Crystal & Symmetry & Functional & Calculated electronic band gap [eV] \\
\hline
LiBiPb$_2$O$_6$ & R3 & PBE+U & 0.8 \\
GeHfO$_4$ & Cmmm & GW (G0W0 from PBE) & 3.1 \\